BiPaO4 (I41/amd) by r²SCAN -> shear modulus 64 GPa, Young's modulus 173 GPa
perovskite NdCuO3 (Pnma) by r²SCAN -> formation energy -2.23 eV/atom
In5Al7N7 (100) surface (Cm) by r²SCAN -> surface energy 0.21 J/m2
RaSi5PN9 (Cc) by r²SCAN -> density 4.58 g/cm³, energy above competing phases 22 meV/atom, cohesive energy 5.68 eV/atom
MgGaSbTe (01-18) surface (R3m) by r2SCAN+rVV10 -> surface energy 0.52 J/m2
lutetium tantalate (I4_1/a) by r2SCAN+U -> magnetic moment 0.00 μB/atom
Li2Mg27Zn8Hf2O40 (P1) by r²SCAN -> formation energy -2.64 eV/atom
LiFe3Rh4 (Im-3m) by r²SCAN -> magnetic moment 1.68 μB/atom
Ni3PdB2 (Fmm2) by r²SCAN -> shear modulus 80 GPa, Young's modulus 217 GPa
Sc6Pd16Si7 (Fm-3m) by r²SCAN -> calculated band gap 0.00 eV
VRh4Zn3 (Im-3m) by r²SCAN (remark: the magnetic order is undecided) -> magnetic moment 0.07 μB/atom
CsNi3S4 (P6/mmm) by r²SCAN -> density 3.85 g/cm³, energy above competing phases 11 meV/atom, cohesive energy 4.02 eV/atom, states at Fermi level 0.52 per eV per atom
NiRu3Pt3 (Pnma) by r²SCAN -> magnetic moment 0.00 μB/atom
BiGaO4 (Cmmm) by r²SCAN -> shear modulus 82 GPa, Young's modulus 215 GPa
LiTb6Mg22 (R3m), H_i center by r²SCAN (remark: 4f moments left out) -> binding energy of one added H atom 1.00 eV, volume that one added H atom takes up 0.3 Å³, change of the cell's net moment with one H atom added 0.00 μB
MgGa2SiN4 (I-42m) by r²SCAN -> elongation of the equilibrium shape 1, flatness of the equilibrium shape 1.01, share of the equilibrium shape on its main form of face 62 %, mean surface energy of the equilibrium shape 2.18 J/m², formation energy of a 5 nm particle -0.777 eV per atom, sphericity of the equilibrium shape 0.91